BEEF-vdW run on Ta2GaC MAX phase (space group P63/mmc), Sb substituting for Ga, 1 in 8 (remark: doubtful: it includes the strain energy of another functional's geometry) finished: substitution energy = 1.15 eV
MACE-MPA-0 (machine-learned potential) run on CuAlI4 (space group I-4), In substituting for Al, 1 in 5 finished: substitution energy = 0.66 eV
HSE06 run on Ir2NiCu2Al5 intermetallic (space group Amm2), Cd incorporated on the Al sublattice (CdAl) (next to 6 Al, 6 Cu and 2 Ni), 1 in 20 (remark: doubtful: it includes the strain energy of another functional's geometry) finished: substitution energy = 0.69 eV
r²SCAN+D3(BJ) run on ordered Mg0.4Cd0.6S0.8Te0.2 (space group I-4m2), Ag incorporated on the Cd sublattice (AgCd) (next to 4 S), 1 in 15 (remark: doubtful: it includes the strain energy of another functional's geometry) finished: substitution energy = 2.12 eV
PET-MAD-S 1.6 (machine-learned potential) run on sodium silver aluminum fluoride NaAg2AlF6 (space group R-3), Pb incorporated on the Na sublattice (PbNa), 1 in 4 finished: substitution energy = 2.96 eV
r²SCAN+rVV10 run on B20 CoSi (space group P213), Sb substituting for Co, 1 in 16 finished: substitution energy = 6.86 eV
HSE06 run on TaVAl6 intermetallic (space group P4/mmm), Ti incorporated on the Ta sublattice (Ti(Ta)), 1 in 4 (remark: doubtful: it includes the strain energy of another functional's geometry) finished: substitution energy = -0.15 eV
PET-OMat-S (machine-learned potential) run on Ti6VRh5 intermetallic (space group C2/m), Ni incorporated on the Rh sublattice (Ni(Rh)) (next to 4 Rh, 8 Ti and 2 V), 1 in 15 finished: substitution energy = 0.94 eV
r2SCAN run on NbMo7 (space group P4/mmm), Ti substituting for Mo (site 1 of 4), 1 in 28 finished: substitution energy = -0.68 eV
PBEsol run on MgLa3In12 intermetallic (space group P4/mmm), Sr incorporated on the La sublattice (SrLa) (site 1 of 2), 1 in 6 finished: substitution energy = 0.81 eV
PBEsol run on Au2Sn3 intermetallic (space group R-3c), Cd incorporated on the Au sublattice (CdAu), 1 in 12 finished: substitution energy = 0.73 eV
HSE06 run on A15 V3Ge (space group Pm-3n), Rh substituting for Ge, 1 in 8 finished: substitution energy = 0.13 eV